Computed values

According to DFT-PBEsol, rock-salt zirconium(III) nitride(110) (space group Fm-3m) (9.6 Å film) (remark: doubtful: it includes the strain energy of another functional's geometry) has a surface energy per unit area of 2.84 J/m2.
At the SevenNet-l3i5 (machine-learned potential) level, CoAg(11-20) (space group R-3m) (6.7 Å film) shows a surface energy per unit area of 1.24 J/m2.
According to PET-MAD-S 1.6 (machine-learned potential), the (0001) surface of HfZr3 (space group P63/mmc) (10.2 Å film) has a surface energy per unit area of 1.86 J/m2.
At the DFT-PBEsol level, the (111) face of Ru2P (diruthenium phosphide) (space group Fm-3m) (12.7 Å film) shows a surface energy per unit area of 2.08 J/m2.
At the DFT-PBE level, KSbS2(001) (space group C2/c) (5.9 Å film) shows a surface energy per unit area of 0.12 J/m2.
At the DFT-r2SCAN level, CuAl2-type Zr2Fe(101) (8.3 Å film) shows a surface energy per unit area of 1.93 J/m2.
At the DFT-r2SCAN level, NaPb(110) (space group P4/mmm) (11.9 Å film) (remark: doubtful: it includes the strain energy of another functional's geometry) shows a surface energy per unit area of 0.30 J/m2.
According to PET-OMAD-S (machine-learned potential), the (100) surface of In3Al2As5 (space group Imm2) (8.4 Å film) has a surface energy per unit area of 0.60 J/m2.
According to MEAM (force field), MnFe3(010) (space group Cmmm) (4.0 Å film) has a surface energy per unit area of 2.14 J/m2.
At the DFT-PBEsol level, the (010) surface of Ti9Se2 (space group Pbam) (7.7 Å film) shows a surface energy per unit area of 1.60 J/m2.
According to DFT-PBEsol, WC-type tantalum(IV) carbide(11-20) (7.6 Å film) has a surface energy per unit area of 2.84 J/m2. In the lab, TaC (phase not stated) shows a mean surface energy of 1.29 J/m² (1373 K).
According to PET-OMAD-S (machine-learned potential), fcc elemental rhodium(311) (12.5 Å film) has a surface energy per unit area of 2.66 J/m2.